DFT results

cubic potassium bismuth ruthenium oxide K<sub>2</sub>BiRuO<sub>6</sub> [Fm-3m, No. 225], on the lattice of K2NbRuO6 | r2SCAN-L (remark: doubtful: the cell isn't fully relaxed) | magnetic moment per atom: 0.27 μ_B/atom
tetragonal Al2Rh5U [No. 139] | MACE-MPA-0 (machine-learned potential) | atomic volume: 15.0 Å³/atom
rhombohedral In<sub>6</sub>AlAs<sub>6</sub>Bi [R3m, No. 160] | SevenNet-l3i5 (machine-learned potential) | atomic volume: 30.3 Å³/atom
tetragonal ZnBiNO [P4/nmm, No. 129], at 12 GPa | PBEsol | median energy of optical transitions: 4.255 eV
trigonal scandium tin nitride ScSn<sub>2</sub>N<sub>3</sub> [P-3m1, No. 164] | PBEsol | electronic DOS in a window of about ±0.2 eV centered on the Fermi energy: 0.159 states/eV per atom | modulus of rigidity (Hill average): 69.37 GPa | Hill-averaged Young's modulus: 182.2 GPa | elastic tensor component C<sub>11</sub>: 265.1 GPa | elastic tensor component C<sub>12</sub>: 103.6 GPa | elastic tensor component C<sub>13</sub>: 105.5 GPa
cubic Hg<sub>4</sub>STe<sub>3</sub> [P-43m, No. 215] | Stillinger-Weber (force field) | modulus of rigidity (Hill average): 15.90 GPa | Hill-averaged Young's modulus: 42.90 GPa | elastic tensor component C<sub>11</sub>: 63.11 GPa | elastic tensor component C<sub>12</sub>: 39.39 GPa | elastic tensor component C<sub>44</sub>: 19.36 GPa | polycrystalline Poisson's ratio ν (Hill average): 0.349
cubic intermetallic Pd<sub>2</sub>CuAl [Fm-3m, No. 225] | BEEF-vdW | atomic volume: 14.3 Å³/atom
orthorhombic intermetallic CoPdNi<sub>5</sub> [Imm2, No. 44] | PET-OMat-S (machine-learned potential) | ΔH<sub>f</sub>: 0.03 eV atom⁻¹